First-principles data

HSE06 on r²SCAN geometries predicts that an O atom (bonded to 2 Ga and 1 Zn; to 2 Ga and 2 Zn without the defect; 2.65 Å from the defect) at an O vacancy holding one H (charge +1; as H on metal; the missing O was bonded to 2 Ga and 1 Zn; nearest metals Ga at 1.7 Å, Ga at 1.8 Å, Zn at 3.4 Å, Ga at 3.9 Å and In at 3.9 Å) in low-density a-InGaZnO₄ (ρ = 5.24 g/cm³) (remark: such values missed their lab check; a learned potential made the glass) has a ¹⁷O quadrupole coupling constant (C_Q) of -4.26 MHz.